Calculated properties

Q: What does RPBE on rescaled rev-vdW-DF2 geometries give for subsurface interstitial O under the Ru(10-10) surface (the most weakly bound atom of an adsorbed layer of 10.1 O atoms/nm² (7 per cell), with the others left on the surface, most stable site up to 2.15 Å deep) (remark: the same calculation in rev-vdW-DF2 missed its lab check on pure metals)?
A: The energy relative to adsorbed O is 2.49 eV.